Computed values

With HSE06, we obtain for a substitutional Al impurity complexed with interstitial Fe (Al_Si–Fe_i) in c-Si (charge 0, spin 3/2, about Cs symmetry, nucleus: Si with 3 Si at 2.34 to 2.35 Å, 1 Al at 2.47 Å and 1 Fe at 2.76 Å, 2.76 Å from the atom with the most spin, mean of 2 alike) (remark: the isotropic part lacks core polarization) an isotropic ²⁹Si hyperfine coupling a of -9.47 MHz and an axial ²⁹Si hyperfine coupling b (A∥ = a + 2b) of -0.43 MHz. With PBEsol on HSE06 geometries, we obtain for O on C's site next to a vacancy of Si in 3C-SiC (F-43m) (3C polytype, charge 0, spin 1, about C3v symmetry, nucleus: Si with 4 C at 1.88 to 1.89 Å, 4.65 Å from the atom with the most spin, mean of 3 alike) (remark: the isotropic part lacks core polarization) an isotropic ²⁹Si hyperfine coupling a of -1.61 MHz and an axial ²⁹Si hyperfine coupling b (A∥ = a + 2b) of -0.37 MHz.